Calculated properties

[DFT-HSE06] near-interface N_O in an a-Al2O3/a-InGa3Zn2O8 stack, 1.1 Å into the amorphous InGa3Zn2O8 from interface 1, at a site bonded to 2 Ga + 1 In (remark: one site in one model; this method missed its lab check): isotropic N-14 hyperfine coupling of the atom with the most spin (charge state 0) = 32.7 MHz
[rev-vdW-DF2] individual gold adatom on the surface of monolayer 1T-ZrS2 (remark: the same calculation in r2SCAN+rVV10 missed its lab check on metal adatoms): adsorption energy from the free atom (negative if bound) = -1.575 eV
[r²SCAN ΔSCF on r²SCAN+rVV10 geometries] TiN(111), with a full layer of NH in the places of the next N, Ti atom (in I3Ti; bonded to 3 I, and to 3 N of the surface) of the adsorbed product of the step N-H* + TiI4 → N-TiI3* + HI, coverage 1.08 per nm² (remark: its lab check passed, but had no case like this; an idealized termination; the product may have lower forms; less sure for a transition metal in a compound): core-level Ti 2p3/2 binding-energy shift (relative to the substrate's own line) = 0.75 eV, initial-state part of the Ti 2p3/2 shift (relative to the substrate's own line) = 0.72 eV, final-state (screening) part of the Ti 2p3/2 shift (relative to the substrate's own line) = 0.03 eV
[DFT-HSE06] N dangling bond back-bonded to two Si with H added, near the interface of Si3N4 with the polar faces of Al0.25Ga0.75N, 2.6 Å into the amorphous Si3N4 from interface 2, the N face, (000-1), of Al0.25Ga0.75N against Si3N4 (remark: one site in one model): net spin moment (charge state 0) = 0.00 μB
[DFT-r2SCAN] wurtzite-structure Zn0.67Mg0.33O with 4.17% cation-site occupancy by germanium and 4.17% charge-compensating metal-site vacancies, stress-free, one quasi-random Zn28Mg16Ge2O48 cell (remark: not checked against measurements): electromechanical coupling kt² = 15.3 %
[DFT-PBEsol] Al2Y (Fd-3m), O interstitial adjacent to an Al-site vacancy (O_{i}–V_{Al}) (remark: not checked against measurements): formation energy relative to that of O's most stable site (extreme Al-rich limit, where a native defect costs no energy) = 2.00 eV, formation energy relative to that of O's most stable site (extreme Y-rich limit, where a native defect costs no energy) = 0.80 eV, formation energy relative to that of O's most stable site (chemical potentials midway between their two extremes) = 1.40 eV
[r²SCAN+rVV10] NH2/H-terminated AlN(10-10) (one NH2 on each surface Al, one H on each surface N), band of the scissor of NH2 bonded to Al (mixed with the scissor of NH2 bonded to Hf; 4 modes per cell) at the reacting site before the step N-H* + N-Hf(NH2)3* → (N)2Hf(NH2)2* + NH3 (earlier: HfCl4 binds at N-H and loses Cl as HCl, then NH3 replaces the grafted group's Cl with NH2, releasing HCl (three times)), 0.9 nm² cell: share of the named motion in the band = 75 %
[r²SCAN+rVV10 in VASP] isolated Ti adatom on Al(111) under 1.5% biaxial tensile strain (remark: not checked against measurements): hopping diffusion barrier in the easiest direction = 0.167 eV